Computed values

[PET-OMAD-S (machine-learned potential)] tetragonal ordered InAs0.5Sb0.5 (space group P-4m2, no. 115): bulk modulus B0 = 45 GPa
[r²SCAN] orthorhombic Au1 Ru2 Sc3 (space group Cmmm, no. 65): bulk resistivity at room temperature = 6.1 micro-ohm cm
[r²SCAN] tetragonal Ag5 Cu3 (space group P4/mmm, no. 123), +0.75% strain applied along the [110] axis (remark: without LO-TO splitting): maximum zone-center phonon frequency (no LO-TO splitting) = 226 cm^-1
[HSE06] tetragonal Co1 Zn3 (space group I4/mmm, no. 139), in the CoPt3 lattice: density of states within about 0.2 eV of the Fermi energy = 0.217 states/eV per atom, spin polarization near the Fermi level = -10.32 %, maximum site-projected spin moment = 1.988 μB
[PBEsol] NaAgLiRhH6 (space group F-43m): average ε∞ = 5.819, polarization-averaged long-wavelength refractive index = 2.412, optical anisotropy Δn (ne − no) = 0.000
[PBEsol] monoclinic Ca1 Se3 (space group Pc, no. 7): ⟨d⟩ from the Ca site to its 7 NNs = 3.048 Å
[HSE06] rhombohedral As1 Hf1 P1 Zr1 (space group R3m, no. 160): theoretical band gap = 0.00 eV
[r²SCAN] tetragonal Ge1 In2 N4 Zn1 (space group I-42m, no. 121): average volume per atom = 13.4 Å³/atom
[LDA] trigonal C3 Mo3 Ta2 V1 (space group P3m1, no. 156): average volume per atom = 12.2 Å³/atom
[HSE06] cubic Ba2 K1 O6 Re1 (space group Fm-3m, no. 225): theoretical band gap = 3.17 eV
[PBEsol] monoclinic Cd5 S2 Se2 Te2 Zn1 (space group Cm, no. 8): directionally averaged hole effective mass (harmonic mean) = 0.202 m_0, G_Hill = 16.51 GPa, Young's modulus (Voigt–Reuss–Hill average) = 44.77 GPa, ω_max(Γ) of the simulation cell = 290.0 cm^-1, formation energy referenced to the Cm phases of Cd5ZnSe4Te2 and Cd5ZnS4Te2 = -0.363 meV per atom, Hill-averaged Poisson ratio = 0.356
[PET-OMat-S (machine-learned potential)] rhombohedral Cd1 Hg3 Mg1 Se5 (space group R3m, no. 160): G_Hill = 14.91 GPa, Young's modulus (Voigt–Reuss–Hill average) = 40.04 GPa, elastic stiffness coefficient c11 = 67.99 GPa, elastic stiffness coefficient c12 = 32.91 GPa, elastic stiffness coefficient c13 = 27.65 GPa, elastic stiffness coefficient c33 = 70.27 GPa
[r²SCAN] tetragonal Fe1 O2 (space group P42nm, no. 102), +1.6% [100] uniaxial strain, lateral dimensions fixed: net magnetization = 0.00 μB/atom
[PBEsol] cubic Rh1 Sn1 Zr6 (space group Pm-3, no. 200): bulk modulus B0 = 121 GPa
[r²SCAN] tetragonal Al1 Ti3 (space group I4/mmm, no. 139) (remark: doubtful): Drude plasma frequency for light polarized along c = 2.235 eV, product of resistivity and electron mean free path along the c direction = 27.58 10⁻¹⁶ Ω m²
[r²SCAN] Fe2NiZnN (space group P4/mmm): a-axis lattice constant = 3.766 Å, unit-cell parameter c = 3.811 Å, density ρ = 7.673 g/cm3, mean distance to the closest neighbouring atom = 2.044 Å, average distance from Fe to its 2 nearest neighbors = 1.883 Å